{"formula": "SiO adsorbed on Ru(0001)", "xc": "r2SCAN+rVV10//rev-vdW-DF2", "remark": "the same calculation in rev-vdW-DF2 missed its lab check on binding energies", "harmonic free energy of adsorption at 10 Pa and 200 °C [eV]": -2.07, "harmonic free energy of adsorption at 10 Pa and 300 °C [eV]": -1.82, "harmonic free energy of adsorption at 10 Pa and 400 °C [eV]": -1.58}